AlTaO4 (P2/c)
functional: PBE
remark: doubtful: it includes the strain energy of another functional's geometry
energy relative to the Pnc2 phase: -27.52 meV/atom